Compound  Symmetry  Case  Theory  Result
Ca₂MnTc₃O₉  Pnma, #62  -  r2SCAN+U  net magnetic moment 0.0 μB per atom
Cu₂Zn₂O₃  P4₂/nmc, #137  -  r²SCAN  density 5.49 g/cm³; energy above competing phases 120 meV/atom; cohesive energy 3.79 eV/atom
Zr₃WN₆  Ia3̄, #206  (110)-oriented surface  r²SCAN  surface energy 1.5 J/m²
Ba₂Sr₂BiSbTe  P2₁2₁2₁, #19  -  HSE  theoretical band gap 1.7 eV
CaTi₅Ag  P3̄m1, #164  -  the learned potential PET-MAD, at its own relaxed structure and not DFT's  volume in a learned potential, at its own relaxed structure 20.96 Å³ per atom; formation energy in a learned potential, at its own relaxed structures -0.020 eV per atom; energy above rivals in a learned potential, at its own relaxed structures 68 meV per atom
Cd2SnGeP4  I-4  -  r²SCAN  volume 24 Å³ per atom
AlVSeS₃  P1̄, #2  -  r2SCAN+rVV10  formation energy -0.9 eV per atom
CuCoInO₄  Imma, #74  -  r2SCAN+U  density 6.25 g/cm³
ordered GaSb₀.₅As₁.₅  R3m, #160  treated as non-magnetic  r2SCAN+rVV10  volume 24 Å³ per atom
Ca₃GeS₂  Cmcm, #63  -  r²SCAN  net magnetic moment 0.0 μB per atom
MnMoO₄  Pnma, #62  -  HSE  theoretical least direct gap 3.47 eV; theoretical band gap with spin-orbit coupling 3.44 eV
TiNbCrMnNi  Cm, #8  -  r²SCAN  density 7.32 g/cm³; energy above competing phases 82 meV/atom; cohesive energy 4.59 eV/atom; states at Fermi level 0.80 per eV per atom